Calculated properties

* hcp Pd (space group P63/mmc): WC (remark: doubtful) mean Fermi velocity 2.284 10⁵ m/s
* YGaAl2 (space group P4/mmm): MS-B86bl (remark: doubtful) mean Fermi velocity 6.783 10⁵ m/s